AgPS3 (C2/m) | HSEsol | enthalpy of formation -0.24 eV atom⁻¹
Li2VO6As (Pna2_1) | r2SCAN+U | enthalpy of formation -2.10 eV atom⁻¹
TiKO2F (P4/mmm) | DFT (r2SCAN) | enthalpy of formation -3.08 eV atom⁻¹
cesium iridium oxide (Cs3IrO2) (P4_2/mnm) | DFT (r2SCAN) | enthalpy of formation -1.03 eV atom⁻¹
lanthanum beryllium boride (LaBe2B2) (I4/mmm) | DFT (r2SCAN) | enthalpy of formation -0.05 eV atom⁻¹
rubidium tantalum chloride (RbTaCl6) (C2/c) | rev-vdW-DF2 | enthalpy of formation -1.74 eV atom⁻¹ [experiment: RbTaCl6 (phase not stated): formation enthalpy = -1363.9 kJ/mol (single crystal, 298 K)]
Li2B3H11 (P1) | DFT-PBE | enthalpy of formation -0.24 eV atom⁻¹
vanadium arsenide (V2As) (Pmmn) | DFT-PBEsol | enthalpy of formation -0.50 eV atom⁻¹
LuMn2 (Cmcm) | DFT (r2SCAN) | enthalpy of formation -0.11 eV atom⁻¹
ThV2Ge2 (I4/mmm) | DFT (r2SCAN) | enthalpy of formation -0.58 eV atom⁻¹
GeAsH3Br4 (P1) | r2SCAN+D4 | enthalpy of formation -0.28 eV atom⁻¹
Cu2CoSnSe4 (I-42m) | DFT-PBE | enthalpy of formation -0.24 eV atom⁻¹
yttrium scandate (YScO3) (Pnma) | DFT (r2SCAN) | enthalpy of formation -3.85 eV atom⁻¹
intermetallic Ca4Ir (Fd-3m) | DFT (r2SCAN) | enthalpy of formation 0.00 eV atom⁻¹
Ca2CuSi3 (Fmmm) | DFT-PBE | enthalpy of formation -0.51 eV atom⁻¹
GdBiI6 (P-31c) | r2SCAN+rVV10 | enthalpy of formation -1.05 eV atom⁻¹
As2SeS (Pc) | r2SCAN+rVV10 | enthalpy of formation -0.11 eV atom⁻¹
Na7Re2N7 (P1) | DFT (r2SCAN) | enthalpy of formation -0.41 eV atom⁻¹
Ba2GeS4 (Pnma) | r2SCAN+rVV10 | enthalpy of formation -1.72 eV atom⁻¹
CaMn2N2 (P-3m1) | r2SCAN+rVV10 | enthalpy of formation -0.79 eV atom⁻¹
rubidium lithium oxide (Rb3LiO2) (P4_2/mnm) | DFT (r2SCAN) | enthalpy of formation -1.24 eV atom⁻¹
strontium nickel palladium antimonide (SrNiPd4Sb3) (Cmcm) | DFT (r2SCAN) | enthalpy of formation -0.58 eV atom⁻¹
cesium potassium arsenide (Cs2KAs) (P2_1/m) | r2SCAN+rVV10 | enthalpy of formation -0.48 eV atom⁻¹
Rb2CoCl4F2 (I4/mmm) | r2SCAN+rVV10 | enthalpy of formation -1.84 eV atom⁻¹